Computed values

Within HSE06 on r²SCAN geometries, a Zn atom (bonded to 4 O; to 5 O without the defect; 2.50 Å from the defect) at an O vacancy holding one H (charge -1; as H on metal; the missing O was bonded to 2 In, 1 Ga and 1 Zn; nearest metals In at 1.6 Å, In at 2.0 Å, Zn at 2.2 Å, Ga at 3.3 Å and Ga at 3.4 Å) in amorphous form of InGaZnO4 (remark: such values missed their lab check; a learned potential made the glass; metals trap two of the electrons, and in HSE06 such forms are almost never as stable as charge +1) is found to have a ⁶⁷Zn quadrupolar coupling constant C_Q of 36.1 MHz.